## Si guest atoms at the symmetric (10-11)[1-210] tilt boundary of hcp Ru, substituted for Ru, areal solute concentration 7.6 atoms/nm²
r2SCAN + Landauer transport results
remark: this method missed its lab check on pure metals' clean boundaries; may not be converged
RA_doped − RA_clean: 0.302 fΩ m²
area-specific resistance: 0.587 fΩ m²
mean electron reflection probability: 48.8 %
areal Landauer conductance: 0.8315 ×10¹⁵ S/m²